{"formula": "bare Mo(110)", "case": "surface Mo atom (bonded to 10 Mo, and to Cl of the adsorbate; level with the adsorbate-free surface's top heavy atom; one of 8 alike) beside reacted MoCl5 (split into ClMo (on Mo) and 4 × Cl (on Mo)), coverage 0.89 per nm²", "xc": "RPBE ΔSCF on r2SCAN+rVV10 geometries", "remark": "its lab check passed, but had no case like this; other products may be lower", "Fermi-referenced Mo 3d5/2 XPS binding energy calibrated to a single measured peak [eV]": 227.63, "Mo 3d5/2 core-level shift with respect to the substrate line [eV]": -0.27}